1. [Pd(C$_{3}$H$_{4}$N$_{2}$)(OH)(H$_{2}$O)$_{2}$]+ in water, square planar, singlet, ligand bound by 1 ring N, protonated at ring N; ligand, in any protonation state: pyrazole: ωB97M-V/SMD//B3LYP-D4 with no outer waters Wiberg bond order from Pd to the ligand's ring N 0.44, Wiberg bond order from Pd to hydroxide 0.54, lowest Wiberg bond order from Pd to water 0.23, highest Wiberg bond order from Pd to water 0.24
2. [Pd(C$_{2}$H$_{3}$N$_{3}$)(OH)(H$_{2}$O)$_{2}$]+ in water, square planar, singlet, ligand bound by 1 ring N, protonated at ring N; ligand, in any protonation state: 1,2,4-triazole: ωB97M-V/SMD//B3LYP-D4 with no outer waters Wiberg bond order from Pd to the ligand's ring N 0.43, Wiberg bond order from Pd to hydroxide 0.55, Wiberg bond order from Pd to water 0.24
3. Pd(C$_{2}$H$_{3}$N$_{3}$)(H$_{2}$O)$_{3}$²⁺ (aq), square planar, singlet, ligand bound by 1 ring N, protonated at ring N; ligand, in any protonation state: 1,2,4-triazole: ωB97M-V/SMD//B3LYP-D4 with no outer waters Wiberg bond order from Pd to the ligand's ring N 0.47, lowest Wiberg bond order from Pd to water 0.27, highest Wiberg bond order from Pd to water 0.34